Formula  Space group  Case  Method  Remark  Result
In3Ga3P2As4  P3m1  +2.4% biaxial strain in the (11-20) plane, other dimensions held  r2SCAN meta-GGA  -  average distance from each atom to its closest neighbor 2.519 Å; d_min(Ga–first shell) 2.412 Å; distance from Ga to its farthest first-shell neighbor 2.552 Å
rhombohedral Ti2Nb2B3  R-3m  in the unit cell of Ti2Nb2C3  r2SCAN meta-GGA  -  N(E) within ~0.2 eV of EF 0.699 states/eV per atom
cubic Pt7Pb  Fm-3m  -  MS-B86bl  doubtful: the average over energy may be far from the value at the Fermi level itself, and can even change the other way  N(E) within ~0.2 eV of EF 1.147 states/eV per atom
Ti5ZnGe2  I4/mmm  -  DFT-LDA  -  N(E) within ~0.2 eV of EF 1.020 states/eV per atom